Within DFT-r2SCAN, LiAs3O8 (C2/m) (under biaxial strain of -3% in the (001) plane) is found to have a mean in-plane stress σ∥ (positive = tensile) of -8.327 GPa.
Ba6MoWO12 (R-3) (under biaxial strain of -2% in the (10-10) plane) was studied in DFT-PBEsol, where its mean in-plane stress σ∥ (positive = tensile) equals -2.391 GPa.